C$_{34}$H$_{28}$CaN$_2$O$_8$P$_2$ (C2, no. 5) was studied in r2SCAN+rVV10 shifted to the HSE06 gap, where its photon energy at which the direct absorption coefficient reaches 1 μm⁻¹ equals 4.35 eV, its calculated absorption onset energy minus bandgap equals 0.69 eV, its photon energy at which the direct absorption coefficient reaches 10 μm⁻¹ equals 5.07 eV, its α$_{dir}$(589 nm) equals 0.00 per μm and its theoretical maximum power conversion efficiency of a 0.5 μm thick solar cell from direct absorption equals 0.1 %.
Within r²SCAN, CCaCo$_2$Ge (Cmcm, no. 63) is found to have a C11 of 212 GPa, a C12 of 79.2 GPa, a C13 of 102 GPa, a C22 of 273 GPa, a C23 of 73.6 GPa and a C33 of 249 GPa.